Crystal & Symmetry & Method & Remark & Result \\
\hline
SrMgP$_{2}$O$_{7}$ (strontium magnesium pyrophosphate) & P2$_{1}$/c & DFT (r2SCAN) & - & hole effective mass m$_{h}$* at 4° from [100] 5.1 m₀; m$_{h}$* along b 9.7 m₀; hole effective mass at 4 degrees from the direction perpendicular to the ab plane 36 m₀ \\
manganese gallium plutonium oxide MnGa$_{2}$PuO$_{8}$ & Cmmm & DFT (r2SCAN) & - & density of states effective mass for electrons 1.2 m₀; effective density of states in the conduction band at 300 K 3.1e+19 cm^-3; energy separation to the next conduction band of the same spin 0.35 eV; ΔE from CBM to opposite-spin CBM 0.75 eV; effective mass of a hole (m*$_{h}$) 1.9 m₀; hole DOS mass m$_{dh}$ 1.7 m₀ \\
lithium copper iron oxide Li$_{4}$Cu$_{3}$FeO$_{8}$ & R$\bar{3}$m & r²SCAN+U & - & ΔH$_{f}$ -1.48 eV/atom \\
PtCuAg2 & R3m & DFT (r2SCAN) & - & shear elastic modulus 49.0 GPa; Young's modulus 133 GPa; Poisson's ratio σ 0.35; ρ 12.9 g cm⁻³; K 150 GPa; Ranganathan–Ostoja-Starzewski anisotropy index 1.2 \\
zirconium nickel copper silicide Zr$_{2}$NiCu$_{3}$Si$_{4}$ & P$\bar{4}$m2 & DFT (r2SCAN) & metallic, and in good metals electrons carry most of the heat & bulk-to-shear modulus ratio 1.88; longitudinal sound velocity 6.59 km/s; S-wave velocity V$_{S}$ 3.67 km/s; average sound speed v$_{avg}$ 4.09 km/s; Debye temperature θ$_{D}$ 505 K; minimum lattice thermal conductivity κ$_{min}$ 1.3 W/(m K) \\
calcium magnesium chromium nitride CaMg$_{2}$CrN$_{4}$ & Pmn2$_{1}$ & DFT (r2SCAN) & - & shear elastic modulus 49.5 GPa; Young's modulus 131 GPa; Poisson's ratio σ 0.32; ρ 3.13 g cm⁻³; K 118 GPa; Ranganathan–Ostoja-Starzewski anisotropy index 0.74 \\
ScTiCu$_{4}$GaAl & P4/mmm & DFT (r2SCAN) & - & abs(C$_{Q}$) for Al 0.409 MHz; maximum aluminum nuclear quadrupole resonance (NQR) frequency 0.123 MHz \\
CaTiN2 & Pna21 & DFT (r2SCAN) & - & C44 74.2 GPa; C55 61.2 GPa; C66 53.0 GPa \\